Crystal  Space group  Case  Functional  Remark  Surface energy σ [J/m²]
ordered Cu2Te2.5S0.5(100) slab  Pmmn  -  r2SCAN meta-GGA  -  0.22
CoAlSi(201) slab  Pnma  spin polarisation off  r2SCAN meta-GGA  perhaps lowered by a distortion  1.23
BaAg2SiS4(100) slab  I222  -  r²SCAN+rVV10  -  0.50
NiPd2Te2(111) slab  C2  spin polarisation off  r2SCAN meta-GGA  -  0.48
Ti5C4N  I4/m  (001) surface  r2SCAN meta-GGA  -  1.66
La3RhC4(001) slab  C2/m  -  r²SCAN+rVV10  -  1.23
BaSrScGaSnO3(203) slab  P4/nmm  -  r2SCAN meta-GGA  -  0.66
CsY2Te3(01-13) slab  P-3m1  -  r²SCAN+rVV10  -  0.48
Ni3IrAs3Se5(001) slab  P1  spin polarisation off  r2SCAN meta-GGA  -  0.49
YWSbO6(001) slab  P2/c  -  r2SCAN meta-GGA  -  0.54
Ba2FeTaO6(110) slab  Fm-3m  -  r²SCAN+U  -  1.23
CdAl2O4(10-11) slab  R-3m  -  r2SCAN meta-GGA  -  0.59